Relaxed structures from a DFT study of Cl on O's site next to Hf on Al's site in Al2O3 (R-3c)

They can include metastable forms and reference structures, such as a clean host or a free molecule. Learned potentials proposed many of the starting structures, and made any amorphous part.

A periodic cell (Al75ClHfO113, charge +2), relaxed in HSE06:
190
Lattice="4.7529 10.9763 -4.3267 7.1293 -9.6043 -4.3267 -11.8822 -1.372 -4.3267" pbc="T T T"
O -0.724 -1.476 -11.904
O 1.653 0.126 -11.908
O -0.916 1.378 -11.898
Al 0.01 0.033 -11.063
Al -0.012 -2.653 -10.631
Al -2.377 1.371 -10.559
Al 2.374 1.393 -10.582
O -1.941 -5.404 -9.782
O 1.035 -3.943 -9.79
O 3.168 -2.713 -9.818
O 0.73 -1.22 -9.754
O -3.894 -4.073 -9.717
O -1.642 -2.891 -9.719
O -4.021 -1.256 -9.726
O 5.497 -1.245 -9.739
O -1.45 0.002 -9.734
O 3.308 0.043 -9.742
O -4.023 1.258 -9.729
O 0.728 1.278 -9.743
O 5.485 1.254 -9.723
O -1.653 2.858 -9.733
O 3.102 2.871 -9.735
O -3.842 4.117 -9.728
O 0.905 4.116 -9.738
O -1.656 5.376 -9.744
Hf -0.133 -5.426 -9.176
Al -4.781 -5.493 -8.894
Al -2.372 -1.355 -8.89
Al 7.132 -1.386 -8.885
Al 2.369 -1.259 -8.909
Al -4.754 2.735 -8.907
Al -0.006 2.749 -8.898
Al 4.745 2.723 -8.87
Al -2.377 6.867 -8.92
Al 2.621 -3.83 -8.573
Al -4.762 -8.228 -8.423
Al -2.509 -4.053 -8.375
Al -4.752 -0.004 -8.408
Al -0.01 0.013 -8.416
Al 4.771 0.005 -8.407
Al 9.507 -0.005 -8.414
Al -2.366 4.119 -8.427
Al 2.359 4.112 -8.392
Al -4.739 8.262 -8.439
O -0.926 -9.604 -7.565
O -3.108 -8.335 -7.585
O -5.489 -6.749 -7.579
O -3.318 -5.483 -7.565
O -5.493 -4.224 -7.565
O -0.787 -4.219 -7.562
O 4.092 -4.19 -7.599
O -3.135 -2.596 -7.553
O 1.666 -2.597 -7.61
O 6.408 -2.624 -7.572
O -5.685 -1.364 -7.565
O -0.922 -1.375 -7.581
O 3.835 -1.362 -7.578
O 8.58 -1.363 -7.569
O -3.1 -0.106 -7.569
O 1.646 -0.091 -7.582
O 6.408 -0.106 -7.563
O -5.47 1.487 -7.577
O -0.727 1.486 -7.577
O 4.026 1.485 -7.566
O -3.288 2.748 -7.574
O 1.453 2.743 -7.57
O -0.729 4.003 -7.579
O 4.02 4.007 -7.568
O -3.086 5.618 -7.604
O 1.644 5.601 -7.56
O -5.675 6.887 -7.621
O -0.91 6.86 -7.582
O -3.087 8.141 -7.603
O -0.717 -6.757 -7.54
Cl 1.646 -5.432 -7.518
O 8.797 1.468 -7.549
O 6.205 2.738 -7.54
O -5.495 4.015 -7.545
O 8.781 3.989 -7.547
O -7.857 5.562 -7.498
Al 9.429 -2.737 -6.764
Al -4.722 5.531 -6.836
Al -7.129 -6.863 -6.731
Al -2.423 -6.871 -6.72
Al -4.782 -2.733 -6.716
Al -0.001 -2.729 -6.729
Al 4.777 -2.721 -6.713
Al -7.116 1.337 -6.744
Al -2.359 1.362 -6.737
Al 2.376 1.378 -6.73
Al 7.14 1.371 -6.717
Al 0.002 5.479 -6.737
Al 4.742 5.487 -6.726
Al -2.386 9.605 -6.728
Al 2.563 -7.117 -6.564
Al 2.387 -1.369 -6.255
Al -4.673 2.741 -6.285
Al 0.003 2.737 -6.259
Al -2.315 6.894 -6.293
Al 2.373 -9.709 -6.231
Al -4.769 -5.48 -6.245
Al 4.779 -5.487 -6.239
Al -7.138 -1.378 -6.248
Al -2.383 -1.37 -6.24
Al 7.104 -1.342 -6.242
Al 4.754 2.737 -6.235
Al 2.369 6.857 -6.241
Al 7.129 6.864 -6.247
Al -0.108 -5.533 -6.079
O 0.939 -6.891 -5.373
O 5.662 -6.884 -5.406
O 3.145 -5.662 -5.363
O -1.715 -5.6 -5.377
O 7.81 -5.614 -5.423
O -8.778 -3.996 -5.424
O -4.034 -3.998 -5.406
O 0.709 -4.029 -5.399
O 5.472 -4.001 -5.408
O 3.289 -2.762 -5.421
O -6.21 -2.74 -5.413
O -1.459 -2.749 -5.409
O -8.783 -1.468 -5.418
O -4.027 -1.481 -5.398
O 0.734 -1.501 -5.425
O 5.463 -1.477 -5.407
O -6.404 0.096 -5.391
O -1.638 0.103 -5.412
O 3.104 0.114 -5.414
O -8.572 1.405 -5.398
O -3.813 1.373 -5.401
O 0.923 1.367 -5.416
O 5.675 1.37 -5.397
O -6.303 2.54 -5.411
O -1.643 2.623 -5.414
O 3.105 2.639 -5.398
O 0.717 4.22 -5.423
O 5.473 4.229 -5.396
O -3.984 4.295 -5.443
O -1.451 5.495 -5.424
O 3.297 5.487 -5.398
O 0.725 6.745 -5.408
O 5.476 6.746 -5.399
O 3.117 8.326 -5.395
O 0.94 9.567 -5.399
O 3.125 -8.24 -5.328
Al 2.385 -4.131 -4.554
Al -9.512 0.009 -4.574
Al -4.738 -0.007 -4.563
Al 0.013 -0.013 -4.577
Al 4.748 0.004 -4.563
Al -2.339 4.103 -4.58
Al 2.355 4.12 -4.596
Al 4.772 8.248 -4.6
Al 4.785 -8.264 -4.53
Al -2.405 -4.094 -4.542
Al -0.004 -2.751 -4.081
Al -4.754 -2.743 -4.085
Al 4.743 -2.742 -4.078
Al -2.354 1.344 -4.099
Al 2.372 1.361 -4.098
Al -0.018 5.491 -4.104
Al 4.744 5.485 -4.104
Al 2.374 -6.868 -4
Al -7.112 1.315 -4.049
O 1.645 -2.866 -3.251
O -0.722 -1.27 -3.25
O 1.456 -0.007 -3.261
O -0.723 1.24 -3.252
O 1.629 2.841 -3.259
O -0.923 4.106 -3.253
O 1.62 5.363 -3.283
O 1.641 -5.378 -3.231
O -0.926 -4.122 -3.243
O 3.825 -4.122 -3.245
O -3.103 -2.855 -3.239
O -5.481 -1.273 -3.236
O 4.019 -1.259 -3.25
O -3.291 -0.012 -3.236
O -5.46 1.227 -3.21
O 4.016 1.261 -3.244
O -3.064 2.819 -3.221
O 3.84 4.134 -3.191
Al -2.357 -1.38 -2.403
Al 2.372 -1.375 -2.421
Al -0.034 2.716 -2.411
Al 2.279 4.04 -1.988
Al 0.006 -0.003 -1.934
O 0.927 -1.363 -1.101
O -1.636 -0.129 -1.077
O 0.729 1.485 -1.093

A periodic cell (Al75ClHfO113, charge +1, net moment 1 μB), relaxed in HSE06:
190
Lattice="4.7529 10.9763 -4.3267 7.1293 -9.6043 -4.3267 -11.8822 -1.372 -4.3267" pbc="T T T"
O -0.723 -1.469 -11.905
O 1.647 0.12 -11.898
O -0.937 1.379 -11.874
Al -0.003 0.002 -11.058
Al 0.01 -2.734 -10.575
Al -2.379 1.372 -10.56
Al 2.379 1.371 -10.574
O 3.301 -0.008 -9.754
O 5.486 1.25 -9.759
O -1.619 -5.316 -9.688
O -3.819 -4.117 -9.727
O 0.928 -4.112 -9.731
O 3.099 -2.855 -9.744
O -1.642 -2.839 -9.735
O -4.009 -1.272 -9.744
O 0.727 -1.254 -9.743
O 5.492 -1.261 -9.747
O -1.454 0.003 -9.731
O -4.025 1.254 -9.732
O 0.732 1.268 -9.727
O -1.653 2.853 -9.735
O 3.102 2.859 -9.726
O -3.826 4.108 -9.73
O 0.925 4.12 -9.726
O -1.653 5.379 -9.732
Al -4.761 -5.477 -8.876
Al 0.032 -5.477 -8.868
Al -2.37 -1.37 -8.896
Al 2.38 -1.376 -8.921
Al 7.139 -1.377 -8.904
Al -4.749 2.737 -8.888
Al 4.753 2.719 -8.924
Al -0.01 2.754 -8.902
Al -2.369 6.863 -8.892
Al -2.371 -4.1 -8.392
Al 2.375 -4.117 -8.417
Al -4.737 0.002 -8.417
Al -0.005 -0.007 -8.424
Al 4.772 -0.032 -8.444
Al 9.516 0.002 -8.424
Al -2.386 4.118 -8.413
Al 2.379 4.131 -8.414
Al -4.748 8.24 -8.408
Al -4.754 -8.227 -8.334
O -0.927 -9.598 -7.576
O -3.101 -8.339 -7.555
O -0.729 -6.742 -7.563
O -3.295 -5.485 -7.564
O 1.455 -5.487 -7.562
O -5.48 -4.231 -7.568
O -0.725 -4.223 -7.557
O 4.006 -4.223 -7.56
O -3.103 -2.629 -7.569
O 1.641 -2.643 -7.582
O 6.409 -2.638 -7.57
O -5.653 -1.383 -7.584
O -0.921 -1.369 -7.577
O 3.841 -1.403 -7.607
O 8.594 -1.372 -7.581
O -3.103 -0.114 -7.576
O 1.656 -0.138 -7.605
O 6.412 -0.127 -7.582
O -5.478 1.481 -7.575
O -0.73 1.476 -7.571
O 4.052 1.457 -7.639
O 8.781 1.474 -7.57
O -3.297 2.738 -7.569
O 6.217 2.728 -7.58
O 1.465 2.752 -7.55
O -5.441 4.015 -7.562
O -0.744 3.994 -7.598
O 8.754 3.995 -7.551
O -7.84 5.631 -7.555
O -3.101 5.607 -7.575
O 1.653 5.607 -7.556
O -5.664 6.876 -7.563
O -0.921 6.865 -7.574
O -3.101 8.127 -7.579
O -5.485 -6.745 -7.544
O -7.957 2.83 -7.485
O 4.004 4.012 -7.51
Al 2.399 1.325 -6.844
Al -7.134 -6.871 -6.719
Al -2.373 -6.851 -6.718
Al 2.358 -6.874 -6.727
Al -4.748 -2.749 -6.728
Al -0.011 -2.743 -6.734
Al 4.764 -2.742 -6.735
Al 9.518 -2.705 -6.724
Al 7.153 1.342 -6.736
Al -7.114 1.376 -6.725
Al -2.392 1.364 -6.735
Al -4.738 5.503 -6.726
Al -0.03 5.486 -6.741
Al 4.785 5.549 -6.74
Al -2.376 9.609 -6.748
Al 2.373 -9.61 -6.26
Al -7.131 -1.38 -6.257
Al -2.384 -1.374 -6.257
Al 2.376 -1.45 -6.292
Al 7.15 -1.386 -6.259
Al -0.042 2.702 -6.273
Al 4.838 2.705 -6.305
Al -2.384 6.87 -6.251
Al 2.37 6.934 -6.285
Al -4.758 -5.486 -6.237
Al -0.001 -5.482 -6.239
Al 4.665 -5.436 -6.237
Al -4.751 2.75 -6.242
Al 7.169 6.867 -6.242
Al -9.468 2.864 -6.106
O 3.192 -0.041 -5.48
O 3.213 2.381 -5.5
O 3.084 -8.125 -5.403
O 0.902 -6.865 -5.396
O -1.648 -5.6 -5.399
O 3.063 -5.601 -5.397
O 7.828 -5.604 -5.37
O -8.76 -3.988 -5.412
O -4.022 -4.004 -5.405
O 0.728 -4.002 -5.41
O 5.474 -4.009 -5.397
O 3.305 -2.775 -5.414
O -6.206 -2.743 -5.414
O -1.459 -2.734 -5.421
O -8.79 -1.465 -5.423
O -4.03 -1.483 -5.415
O 0.729 -1.494 -5.425
O 5.513 -1.518 -5.418
O -6.417 0.112 -5.423
O -1.662 0.107 -5.414
O 0.95 1.301 -5.446
O 5.713 1.342 -5.429
O -8.59 1.399 -5.386
O -3.847 1.363 -5.412
O -6.387 2.633 -5.383
O -1.669 2.613 -5.402
O -4.026 4.229 -5.4
O 0.533 4.231 -5.45
O 5.463 4.225 -5.397
O -1.501 5.515 -5.389
O 3.458 5.766 -5.437
O 0.739 6.737 -5.402
O 5.573 6.792 -5.386
O 3.114 8.392 -5.421
O 0.919 9.603 -5.416
O 5.56 -6.822 -5.332
Hf 2.502 4.114 -4.808
Al -2.367 -4.105 -4.579
Al 2.362 -4.116 -4.556
Al 4.851 -0.054 -4.584
Al -9.523 0.003 -4.556
Al -4.771 -0.008 -4.576
Al -0.029 -0.024 -4.58
Al -2.388 4.114 -4.567
Al 4.764 8.249 -4.569
Al 4.71 -8.246 -4.531
Al 2.505 1.031 -4.257
Al 2.367 -6.86 -4.084
Al 4.75 -2.766 -4.084
Al -4.754 -2.742 -4.093
Al 0.009 -2.735 -4.102
Al -7.132 1.379 -4.078
Al -2.416 1.364 -4.099
Al -0.036 5.487 -4.075
Al 4.83 5.558 -4.061
O -0.91 -4.088 -3.288
O 1.658 -2.863 -3.251
O -3.106 -2.839 -3.251
O -5.487 -1.262 -3.261
O -0.734 -1.257 -3.253
O 1.455 -0.074 -3.276
O -3.317 -0.001 -3.251
O 4.051 1.228 -3.282
O 1.654 -5.378 -3.24
O 3.834 -4.127 -3.238
O 4.036 -1.272 -3.25
O -0.79 1.236 -3.219
O -5.49 1.255 -3.245
Cl 1.593 2.659 -3.178
O -3.123 2.854 -3.236
O -0.969 4.115 -3.211
O 1.636 5.377 -3.193
Al 2.384 -1.402 -2.391
Al -2.384 -1.348 -2.409
Al -0.317 2.709 -2.246
Al -0.015 -0.024 -1.913
O 0.928 -1.366 -1.082
O -1.665 -0.092 -1.079
O 0.649 1.471 -1.027

A periodic cell (Al75ClHfO113, charge +2), relaxed in DD-r2SCAN (32.2% exact exchange):
190
Lattice="4.7188 10.8976 -4.2966 7.0782 -9.5354 -4.2966 -11.797 -1.3622 -4.2966" pbc="T T T"
O -0.72 -1.467 -11.82
O 1.639 0.123 -11.823
O -0.909 1.366 -11.813
Al 0.009 0.031 -10.984
Al -0.011 -2.633 -10.555
Al -2.361 1.359 -10.485
Al 2.356 1.381 -10.508
O -1.936 -5.367 -9.708
O 1.031 -3.91 -9.72
O 3.147 -2.694 -9.748
O -3.992 -1.25 -9.657
O 0.725 -1.212 -9.684
O 5.458 -1.238 -9.67
O -1.441 -0.001 -9.665
O 3.283 0.041 -9.672
O -3.995 1.248 -9.66
O 5.446 1.244 -9.654
O 0.722 1.268 -9.674
O -1.641 2.834 -9.664
O 3.079 2.848 -9.666
O -3.817 4.086 -9.658
O 0.897 4.084 -9.669
O -1.645 5.336 -9.675
O -3.871 -4.044 -9.647
O -1.63 -2.873 -9.649
Hf -0.132 -5.389 -9.124
Al -2.361 6.816 -8.856
Al -4.749 -5.455 -8.829
Al 7.08 -1.378 -8.821
Al -2.356 -1.349 -8.826
Al 2.352 -1.251 -8.845
Al -4.72 2.713 -8.842
Al -0.007 2.727 -8.833
Al 4.71 2.702 -8.807
Al 2.601 -3.803 -8.513
Al -4.729 -8.171 -8.363
Al -0.011 0.011 -8.357
Al 9.438 -0.007 -8.355
Al -2.349 4.087 -8.367
Al -4.705 8.201 -8.379
Al -2.492 -4.028 -8.316
Al -4.718 -0.007 -8.349
Al 4.736 0.004 -8.348
Al 2.341 4.08 -8.334
O 1.653 -2.579 -7.556
O -5.634 6.837 -7.567
O -0.919 -9.537 -7.511
O -3.087 -8.277 -7.531
O -5.452 -6.703 -7.524
O -0.715 -6.711 -7.489
O -3.297 -5.446 -7.51
Cl 1.633 -5.397 -7.469
O -5.456 -4.195 -7.511
O -0.783 -4.19 -7.51
O 4.062 -4.162 -7.545
O -3.114 -2.581 -7.499
O 6.36 -2.607 -7.518
O -5.644 -1.357 -7.512
O -0.915 -1.367 -7.527
O 3.808 -1.354 -7.524
O 8.518 -1.355 -7.515
O -3.079 -0.106 -7.515
O 1.633 -0.091 -7.528
O 6.361 -0.106 -7.509
O -5.431 1.473 -7.523
O -0.722 1.472 -7.523
O 3.996 1.472 -7.512
O 8.732 1.454 -7.495
O -3.265 2.726 -7.52
O 1.442 2.722 -7.516
O 6.16 2.717 -7.487
O -5.458 3.984 -7.488
O -0.725 3.973 -7.524
O 3.99 3.977 -7.514
O 8.716 3.958 -7.493
O -3.065 5.576 -7.55
O 1.631 5.558 -7.506
O -0.903 6.809 -7.527
O -3.065 8.081 -7.549
O -7.8 5.516 -7.437
Al -4.687 5.491 -6.785
Al -7.079 -6.816 -6.682
Al -2.406 -6.823 -6.672
Al -4.748 -2.715 -6.667
Al -0.001 -2.712 -6.681
Al 4.742 -2.704 -6.664
Al 9.358 -2.72 -6.713
Al -7.064 1.324 -6.694
Al -2.342 1.35 -6.688
Al 2.358 1.366 -6.681
Al 7.088 1.36 -6.668
Al 0.001 5.438 -6.688
Al 4.707 5.446 -6.677
Al -2.37 9.534 -6.679
Al 2.543 -7.068 -6.516
Al 2.356 -9.641 -6.187
Al -4.736 -5.444 -6.201
Al 4.743 -5.45 -6.196
Al -7.088 -1.371 -6.204
Al -2.366 -1.363 -6.196
Al 2.369 -1.36 -6.21
Al 7.051 -1.334 -6.198
Al -4.639 2.718 -6.241
Al 0.002 2.716 -6.215
Al 4.719 2.716 -6.191
Al -2.298 6.843 -6.249
Al 2.352 6.806 -6.197
Al 7.076 6.813 -6.203
Al -0.109 -5.495 -6.04
O 5.619 -6.837 -5.368
O 7.751 -5.576 -5.383
O -8.716 -3.97 -5.384
O -4.006 -3.972 -5.367
O 0.703 -4.003 -5.36
O 5.431 -3.975 -5.368
O -6.167 -2.723 -5.374
O -1.45 -2.732 -5.37
O 3.263 -2.745 -5.383
O -8.721 -1.459 -5.379
O -3.998 -1.472 -5.359
O 0.728 -1.491 -5.386
O 5.423 -1.468 -5.368
O -6.359 0.09 -5.352
O -1.626 0.099 -5.373
O 3.081 0.111 -5.374
O -8.512 1.394 -5.358
O -3.786 1.36 -5.362
O 0.915 1.355 -5.377
O 5.632 1.358 -5.358
O -6.254 2.514 -5.372
O -1.631 2.602 -5.375
O 3.083 2.62 -5.358
O 0.711 4.187 -5.383
O 5.434 4.196 -5.356
O -3.955 4.262 -5.405
O 3.272 5.446 -5.358
O -1.442 5.453 -5.385
O 0.72 6.696 -5.369
O 5.436 6.696 -5.359
O 3.094 8.263 -5.355
O 0.932 9.496 -5.36
O 3.102 -8.183 -5.29
O 0.93 -6.843 -5.334
O -1.703 -5.561 -5.339
O 3.122 -5.623 -5.324
Al 2.336 4.089 -4.56
Al 4.738 8.188 -4.565
Al 4.749 -8.207 -4.496
Al -2.389 -4.068 -4.509
Al 2.366 -4.104 -4.52
Al -9.445 0.007 -4.54
Al -4.705 -0.01 -4.529
Al 0.012 -0.015 -4.543
Al 4.713 0.002 -4.529
Al -2.323 4.071 -4.545
Al -4.72 -2.726 -4.056
Al -0.005 -2.733 -4.052
Al -2.338 1.332 -4.07
Al 2.354 1.35 -4.069
Al -0.019 5.45 -4.075
Al 4.709 5.444 -4.075
Al 2.356 -6.821 -3.973
Al 4.707 -2.725 -4.049
Al -7.062 1.303 -4.02
O 1.607 5.324 -3.258
O 1.628 -5.342 -3.207
O -0.92 -4.095 -3.219
O 3.797 -4.095 -3.221
O -3.082 -2.836 -3.215
O 1.632 -2.847 -3.227
O -5.443 -1.267 -3.211
O -0.718 -1.264 -3.226
O 3.988 -1.252 -3.225
O -3.267 -0.014 -3.212
O 1.445 -0.009 -3.237
O -5.421 1.216 -3.185
O -0.719 1.23 -3.228
O 3.986 1.25 -3.22
O -3.043 2.796 -3.197
O 1.617 2.818 -3.234
O -0.916 4.075 -3.229
O 3.814 4.106 -3.162
Al -2.341 -1.373 -2.383
Al 2.354 -1.367 -2.401
Al -0.035 2.695 -2.392
Al 2.26 4.009 -1.971
Al 0.005 -0.005 -1.92
O 0.919 -1.355 -1.092
O -1.624 -0.13 -1.068
O 0.723 1.472 -1.084

A periodic cell (Al75ClHfO113, charge +1, net moment 1 μB), relaxed in DD-r2SCAN (32.2% exact exchange):
190
Lattice="4.7188 10.8976 -4.2966 7.0782 -9.5354 -4.2966 -11.797 -1.3622 -4.2966" pbc="T T T"
O -0.72 -1.455 -11.82
O 1.633 0.121 -11.813
O -0.931 1.371 -11.789
Al -0.005 0.005 -10.978
Al 0.008 -2.712 -10.5
Al -2.363 1.364 -10.485
Al 2.361 1.363 -10.499
O -3.794 -4.086 -9.658
O 0.919 -4.081 -9.661
O -1.632 -2.816 -9.664
O 3.075 -2.832 -9.674
O -3.981 -1.262 -9.674
O 5.452 -1.251 -9.678
O 0.72 -1.243 -9.673
O -1.445 0.005 -9.661
O 3.275 -0.006 -9.684
O -3.998 1.248 -9.662
O 5.445 1.244 -9.689
O 0.726 1.262 -9.657
O -1.642 2.833 -9.665
O 3.078 2.84 -9.655
O -3.801 4.08 -9.66
O 0.916 4.093 -9.656
O -1.642 5.343 -9.662
O -1.609 -5.277 -9.619
Al 2.361 -1.364 -8.856
Al 4.717 2.7 -8.859
Al -4.728 -5.436 -8.812
Al 0.029 -5.435 -8.804
Al -2.354 -1.359 -8.831
Al 7.087 -1.366 -8.839
Al -4.718 2.719 -8.823
Al -0.012 2.736 -8.837
Al -2.353 6.816 -8.827
Al 2.356 -4.086 -8.357
Al -4.704 0.004 -8.357
Al -0.006 -0.005 -8.364
Al 4.737 -0.031 -8.384
Al 9.446 0.004 -8.364
Al -2.372 4.09 -8.354
Al 2.36 4.104 -8.354
Al -4.722 -8.166 -8.275
Al -2.356 -4.069 -8.334
Al -4.715 8.184 -8.348
O 3.812 -1.392 -7.552
O 1.642 -0.136 -7.55
O 4.021 1.447 -7.585
O -0.921 -9.527 -7.521
O -3.081 -8.276 -7.5
O -5.447 -6.696 -7.489
O -0.726 -6.692 -7.508
O -3.272 -5.444 -7.509
O 1.443 -5.446 -7.507
O -5.443 -4.199 -7.514
O -0.722 -4.191 -7.502
O 3.975 -4.191 -7.505
O -3.083 -2.609 -7.514
O 1.626 -2.623 -7.527
O 6.361 -2.617 -7.515
O -5.612 -1.371 -7.529
O -0.916 -1.358 -7.522
O 8.532 -1.36 -7.527
O -3.082 -0.111 -7.522
O 6.364 -0.124 -7.527
O -5.44 1.471 -7.521
O -0.727 1.467 -7.517
O 8.716 1.465 -7.515
O -3.274 2.72 -7.515
O 1.455 2.736 -7.492
O 6.171 2.711 -7.525
O -5.404 3.989 -7.507
O -0.741 3.969 -7.543
O 8.689 3.969 -7.496
O -7.785 5.594 -7.499
O -3.081 5.568 -7.52
O 1.639 5.568 -7.501
O -5.624 6.83 -7.507
O -0.915 6.818 -7.519
O -3.081 8.072 -7.524
O -7.9 2.812 -7.432
O 3.97 3.986 -7.45
Al 2.382 1.316 -6.793
Al -7.084 -6.82 -6.669
Al -2.357 -6.8 -6.669
Al 2.339 -6.823 -6.677
Al -4.716 -2.728 -6.678
Al -0.013 -2.721 -6.684
Al 4.728 -2.721 -6.685
Al 9.448 -2.685 -6.675
Al 7.101 1.334 -6.686
Al -7.065 1.368 -6.676
Al -2.377 1.355 -6.685
Al -0.033 5.449 -6.69
Al -4.706 5.466 -6.676
Al 4.749 5.513 -6.689
Al -2.36 9.542 -6.698
Al 4.803 2.684 -6.259
Al 2.355 -9.539 -6.215
Al -4.725 -5.445 -6.192
Al -0.003 -5.44 -6.194
Al 4.63 -5.396 -6.191
Al -7.081 -1.368 -6.212
Al -2.369 -1.362 -6.212
Al 2.357 -1.439 -6.247
Al 7.097 -1.374 -6.215
Al -4.718 2.732 -6.198
Al -0.046 2.683 -6.228
Al -2.369 6.823 -6.207
Al 7.117 6.82 -6.198
Al 2.353 6.888 -6.24
Al -9.4 2.845 -6.068
O 3.194 2.357 -5.458
O 3.06 -8.065 -5.363
O 0.892 -6.814 -5.356
O -1.637 -5.558 -5.359
O 3.04 -5.559 -5.358
O -8.697 -3.958 -5.372
O -3.995 -3.974 -5.365
O 0.722 -3.972 -5.37
O 5.434 -3.98 -5.358
O 3.279 -2.754 -5.374
O -6.164 -2.721 -5.374
O -1.451 -2.712 -5.381
O -8.728 -1.452 -5.383
O -4.002 -1.47 -5.375
O 0.722 -1.481 -5.385
O 5.473 -1.506 -5.378
O 3.168 -0.044 -5.439
O -6.372 0.113 -5.383
O -1.651 0.108 -5.374
O 0.941 1.292 -5.408
O 5.671 1.332 -5.39
O -3.822 1.355 -5.372
O -1.66 2.596 -5.362
O -3.998 4.199 -5.36
O 0.52 4.201 -5.407
O 5.42 4.195 -5.356
O 3.435 5.736 -5.395
O 0.733 6.691 -5.363
O 3.091 8.335 -5.381
O 0.91 9.537 -5.376
O 5.518 -6.771 -5.292
O 7.771 -5.561 -5.331
O -8.531 1.391 -5.347
O -6.342 2.617 -5.344
O -1.495 5.479 -5.349
O 5.535 6.747 -5.345
Hf 2.484 4.087 -4.788
Al 4.675 -8.185 -4.496
Al -2.351 -4.073 -4.544
Al 2.343 -4.085 -4.521
Al 4.815 -0.053 -4.549
Al -9.456 0.006 -4.522
Al -4.738 -0.006 -4.541
Al -0.031 -0.023 -4.545
Al -2.374 4.086 -4.532
Al 4.728 8.193 -4.534
Al 2.487 1.022 -4.227
Al 2.348 -6.809 -4.054
Al -4.722 -2.72 -4.063
Al 0.008 -2.713 -4.072
Al 4.715 -2.745 -4.055
Al -2.401 1.357 -4.069
Al -7.082 1.372 -4.049
Al -0.038 5.449 -4.044
Al 4.794 5.523 -4.029
O -0.904 -4.056 -3.264
O 1.444 -0.073 -3.252
O 4.021 1.22 -3.257
O 1.64 -5.338 -3.215
O 3.806 -4.096 -3.214
O -3.085 -2.815 -3.227
O 1.644 -2.84 -3.226
O -5.449 -1.251 -3.237
O 4.006 -1.263 -3.225
O -0.731 -1.247 -3.228
O -3.294 0.002 -3.226
O -5.453 1.249 -3.22
O -0.786 1.23 -3.195
Cl 1.577 2.64 -3.16
O -3.104 2.834 -3.211
O -0.965 4.087 -3.185
O 1.622 5.342 -3.171
Al 2.366 -1.39 -2.371
Al -2.368 -1.335 -2.389
Al -0.315 2.692 -2.226
Al -0.016 -0.022 -1.899
O 0.92 -1.354 -1.073
O -1.654 -0.087 -1.069
O 0.643 1.462 -1.017
